Task: estimate the PET-MAD-S 1.6 (machine-learned potential) result for orthorhombic ScPdAg (Cmcm, No. 63) (sheared by +4.5% between the [010] and [100] axes) (remark: without LO-TO splitting).
Answer: highest Γ-point phonon frequency 227 cm⁻¹

Q: What does DFT (PBEsol) give for trigonal CsKSeF6 (P312, No. 149) (remark: without LO-TO splitting)?
A: The highest Γ-point phonon frequency is 515 cm⁻¹.

Q: What does r2SCAN meta-GGA give for BeMgCd2Te4 (P-42m) (+1.6% biaxial strain in the (001) plane, other dimensions held) (remark: without LO-TO splitting)?
A: The highest Γ-point phonon frequency is 367 cm⁻¹.

Q: What does DFT (PBEsol) give for RuNiGaAl (Pmmm) (remark: without LO-TO splitting)?
A: The highest Γ-point phonon frequency is 374 cm⁻¹.